First-principles data

According to PBE, ordered Ta0.8Nb0.2N (P-6m2) has a density of states within about 0.4 eV of the Fermi energy of 0.068 states/eV per atom.
At the HSE06@PBE level, an ultrathin sheet of Ga4N3Cl3 (Cm) (1 layer) (remark: doubtful) shows a conduction band minimum below the vacuum level of 4.2 eV.
At the PBEsol level, the (11-20) face of SnSi5 (P3m1) (4.0 Å film, hydrogen-capped) shows an IP of 5.0 eV.
At the LDA level, the (110) face of CoNiAl2 (P4/mmm) (5.9 Å film) shows a vacuum work function of 5.0 eV.
In the lab, SnO (P4/nmm) shows an ionisation energy of 4.65 eV (film, p-type, measured in air, photoelectron spectroscopy in air). At the PBE+D3(BJ) level, a sheet of alpha-SnO (P4/nmm) (4 layers) shows an IP of 4.2 eV.
At the PET-MAD-S 1.6 (machine-learned potential) level, the (001) face of Li9Bi2Sb (Immm) (14.0 Å film) shows a γ_surf of 0.6 J/m^2.
According to PBE, K2NaAlF6 (dipotassium sodium hexafluoroaluminate) (Fm-3m) has a computed width of the largest electronic gap close to EF of 6.823 eV and a computed gap between the highest occupied and lowest unoccupied levels of 6.823 eV.
At the LAK level, the (11-20) face of AlBAs2 (R3m) (16.4 Å film) shows a computed bandgap energy of 0.5 eV.